DFT results

Crystal  System  Functional  Remark  Result
surface step CH3CH2C(O)CHCHCHCH* + O* → CH3CH2C(O)CHCHCHC* + OH* on the (0001) face of ruthenium  -  harmonic transition-state theory on rev-vdW-DF2  this method missed its lab check on barriers  log10 of the forward rate constant in s⁻¹ (200 °C, per site at unit coverages) -1.9; log10 of the forward rate constant in s⁻¹ (300 °C, per site at unit coverages) 0.8; log10 of the forward rate constant in s⁻¹ (400 °C, per site at unit coverages) 2.6; log10 of the backward rate constant in s⁻¹ (300 °C, per site at unit coverages) 3.9
reaction Rh(C2H4)2(acac)* + H* → Rh(C2H4)2* + Hacac* on Rh(111)  Hacac: acetylacetone (enol), acac: acetylacetonate  harmonic transition-state theory on rev-vdW-DF2  this method missed its lab check on barriers; only an estimate, as no saddle converged  log10 of the forward rate constant in s⁻¹ (200 °C, per site at unit coverages) 5.4; log10 of the forward rate constant in s⁻¹ (300 °C, per site at unit coverages) 7.1; log10 of the forward rate constant in s⁻¹ (400 °C, per site at unit coverages) 8.3; log10 of the backward rate constant in s⁻¹ (300 °C, per site at unit coverages) 7.4
cyclo[CCCCHCHCH]_ad → CCHCHCHCC_ad on the (211) surface of Ir  -  harmonic transition-state theory on rev-vdW-DF2  this method missed its lab check on barriers  log10 of the forward rate constant in s⁻¹ (200 °C) 3.2; log10 of the forward rate constant in s⁻¹ (300 °C) 4.9; log10 of the forward rate constant in s⁻¹ (400 °C) 6.1; log10 of the backward rate constant in s⁻¹ (300 °C) 2.5
elementary step SiClF* + * → SiF* + Cl* on NbSi2(10-12) with Si termination  -  harmonic transition-state theory on RPBE//rev-vdW-DF2  -  log10 of the forward rate constant in s⁻¹ (200 °C) 9.5; log10 of the forward rate constant in s⁻¹ (300 °C) 10.0; log10 of the forward rate constant in s⁻¹ (400 °C) 10.3; log10 of the backward rate constant in s⁻¹ (300 °C, per site at unit coverages) 5.1
the reaction SiH4* → SiH3* + H* on Si-terminated C49-TiSi2(021) (axes a < c < b)  -  harmonic transition-state theory on rev-vdW-DF2  this method missed its lab check on barriers  log10 of the forward rate constant in s⁻¹ (200 °C) 12.1; log10 of the forward rate constant in s⁻¹ (300 °C) 12.1; log10 of the forward rate constant in s⁻¹ (400 °C) 12.1; log10 of the backward rate constant in s⁻¹ (300 °C, per site at unit coverages) 2.7; log10 of the reaction probability per collision from the gas (300 °C) -1.3
SiH3SiH2(ads) → SiH3(ads) + SiH2(ads) on hexagonal MoSi2(10-11) (Si termination)  -  harmonic transition-state theory on r²SCAN+rVV10//rev-vdW-DF2  the same calculation in rev-vdW-DF2 missed its lab check on barriers; a bond is so stretched that an adsorbate may be little more than its pieces; further bonds break past the saddle  log10 of the forward rate constant in s⁻¹ (200 °C) 9.9; log10 of the forward rate constant in s⁻¹ (300 °C) 10.6; log10 of the forward rate constant in s⁻¹ (400 °C) 11.2
reaction of adsorbed MoO(NH2)Cl with adsorbed H to produce adsorbed MoO(NH2) and HCl on the Mo/N-terminated (001) surface of β-Mo2N  -  harmonic transition-state theory on optB88-vdW//rev-vdW-DF2  the same calculation in rev-vdW-DF2 missed its lab check on barriers; only an estimate, as no saddle converged  log10 of the forward rate constant in s⁻¹ (200 °C, per site at unit coverages) -22.8; log10 of the forward rate constant in s⁻¹ (300 °C, per site at unit coverages) -16.4; log10 of the forward rate constant in s⁻¹ (400 °C, per site at unit coverages) -12.0; log10 of the backward rate constant in s⁻¹ (300 °C, per site at unit coverages) -2.4
fragmentation of surface-bound SiH into adsorbed H and Si atoms on the Si-terminated (011) facet of PtSi (Miller indices for b < a < c)  -  harmonic transition-state theory on RPBE//rev-vdW-DF2  -  log10 of the forward rate constant in s⁻¹ (200 °C) 8.8; log10 of the forward rate constant in s⁻¹ (300 °C) 9.6; log10 of the forward rate constant in s⁻¹ (400 °C) 10.1; log10 of the backward rate constant in s⁻¹ (300 °C, per site at unit coverages) 5.5
the reaction Mo(cyclo[CCHCHCHCH])(CH2CHCH2)(CO)2* → Mo(CH2CHCH2)(CO)2* + cyclo[CCHCHCHCH]* on Mo(321)  -  harmonic transition-state theory on optB88-vdW//rev-vdW-DF2  the same calculation in rev-vdW-DF2 missed its lab check on barriers; the saddle has no imaginary mode on a rigid slab  log10 of the forward rate constant in s⁻¹ (200 °C) 7.2; log10 of the forward rate constant in s⁻¹ (300 °C) 8.3; log10 of the forward rate constant in s⁻¹ (400 °C) 9.0; log10 of the backward rate constant in s⁻¹ (300 °C, per site at unit coverages) -0.1
the reaction SiF2I* → SiF2* + I* on Si-terminated NiSi2(111)  -  harmonic transition-state theory on r²SCAN+rVV10//rev-vdW-DF2  the same calculation in rev-vdW-DF2 missed its lab check on barriers  log10 of the forward rate constant in s⁻¹ (200 °C) 4.8; log10 of the forward rate constant in s⁻¹ (300 °C) 6.2; log10 of the forward rate constant in s⁻¹ (400 °C) 7.1; log10 of the backward rate constant in s⁻¹ (300 °C, per site at unit coverages) 6.7
dissociation of adsorbed AlFI into adsorbed AlI and F on the Al/Co-terminated CoAl(110) surface  -  harmonic transition-state theory on RPBE//rev-vdW-DF2  a bond is so stretched that an adsorbate may be little more than its pieces  log10 of the forward rate constant in s⁻¹ (200 °C) -1.0; log10 of the forward rate constant in s⁻¹ (300 °C) 1.4; log10 of the forward rate constant in s⁻¹ (400 °C) 3.1
elementary step SiHF3* + * → SiF3* + H* on TaSi2(10-12) with Si termination  -  harmonic transition-state theory on RPBE//rev-vdW-DF2  no saddle, as the path falls straight to the products  log10 of the forward rate constant in s⁻¹ (200 °C) 8.4; log10 of the forward rate constant in s⁻¹ (300 °C) 9.0; log10 of the forward rate constant in s⁻¹ (400 °C) 9.4; log10 of the backward rate constant in s⁻¹ (300 °C, per site at unit coverages) 6.4; log10 of the reaction probability per collision from the gas (300 °C) -7.1
reaction Al(iPr-amd)I2* → AlI2* + iPr-amd* on Al-terminated θ-CuAl2(001)  iPr-amd: N,N'-diisopropylacetamidinate  harmonic transition-state theory on RPBE//rev-vdW-DF2  the saddle has no imaginary mode on a rigid slab; the surface itself rearranges; further bonds break past the saddle; the reactant is unbound in this method, so this means little  log10 of the forward rate constant in s⁻¹ (200 °C) 2.4; log10 of the forward rate constant in s⁻¹ (300 °C) 4.4; log10 of the forward rate constant in s⁻¹ (400 °C) 5.7
the reaction CHC* → C2* + H* on Al-terminated RuAl(100)  -  harmonic transition-state theory on rev-vdW-DF2  this method missed its lab check on barriers  log10 of the forward rate constant in s⁻¹ (200 °C) 6.6; log10 of the forward rate constant in s⁻¹ (300 °C) 7.7; log10 of the forward rate constant in s⁻¹ (400 °C) 8.4; log10 of the backward rate constant in s⁻¹ (300 °C, per site at unit coverages) 9.1
the reaction CF2O* → CF2* + O* on Cu(111)  -  harmonic transition-state theory on RPBE//rev-vdW-DF2  -  log10 of the forward rate constant in s⁻¹ (200 °C) -10.9; log10 of the forward rate constant in s⁻¹ (300 °C) -7.1; log10 of the forward rate constant in s⁻¹ (400 °C) -4.5; log10 of the backward rate constant in s⁻¹ (300 °C, per site at unit coverages) 10.6; log10 of the reaction probability per collision from the gas (300 °C) -23.2
bimolecular surface step from Al(N(CH3)2)2* + TaCl5* to Al(N(CH3)2)2Cl* + TaCl4* on Al3Ta(110) terminated by Al atoms  -  harmonic transition-state theory on rev-vdW-DF2  this method missed its lab check on barriers; a lower minimum lies just before the saddle  log10 of the forward rate constant in s⁻¹ (200 °C, per site at unit coverages) 11.8; log10 of the forward rate constant in s⁻¹ (300 °C, per site at unit coverages) 11.8; log10 of the forward rate constant in s⁻¹ (400 °C, per site at unit coverages) 11.8